## a P vacancy with added O near the interface of Al2O3 on In-terminated InP(001), 2.0 Å into the InP from interface 1, the upper cation-terminated (001) face of InP against Al2O3
DFT (r2SCAN) results
remark: one site in one model; shallow levels aren't counted; includes a wider rearrangement of the stack
stable charge with the Fermi level at the VBM of InP: 1 e
stable charge with the Fermi level at the CBM of InP: -1 e

## P vacancy near the HfO2/In-terminated InP(001) interface, 2.0 Å into the InP from interface 2, the lower cation-terminated (001) face of InP against HfO2, at a site bonded to 4 In
HISS results
remark: one site in one model; shallow levels aren't counted; includes a wider rearrangement of the stack
stable charge with the Fermi level at the VBM of InP: 3 e
stable charge with the Fermi level at the CBM of InP: -1 e